1. cubic Al3Sc [Pm-3m], phosphorus atoms randomly occupying aluminum lattice sites, Al-site fraction 8%, overall site fraction 5.8/100: r2SCAN on PBEsol geometries approximate Sc share of the projected DOS at the Fermi level 63 %, approximate Al share of the projected DOS at the Fermi level 32 %, approximate P share of the projected DOS at the Fermi level 6 %